Simulation summary

Zn2Al (Cmmm); HISS; average volume per atom: 15.5 Å^3/atom